Formula; Symmetry; Theory; Theoretical VBM–CBM gap [eV]
GaMgY; P-62m; DFT-PBE; 0.00